1. bare β-Si3N4(0001), surface Si atom (bonded to 3 N, and to N of the adsorbate; 0.2 Å below the adsorbate-free surface's top heavy atom; one of 2 alike) beside intact adsorbed HfCp(NMe2)3, coverage 0.67 per nm²: HSE06 ΔSCF on r2SCAN+rVV10 geometries (remark: its lab check passed, but had no case like this; the surface is metastable, as it has a lower form; partly dissociated, with a bond stretched by over 18%; at best metastable, as a reacted form is lower) binding energy E$_{b}$ of the silicon 2p3/2 level with respect to the vacuum level of the surface without adsorbates (calibrated to one measured line) 106.99 eV, binding energy offset of the silicon 2p3/2 photoemission peak from the substrate's own peak 0.18 eV